First-principles data

Ir4Rh4Ni, (110) film, about 11 Å thick (on the ordered crystal's own axes), with Zn for the outermost Ir / HISS / vacuum work function 4.95 eV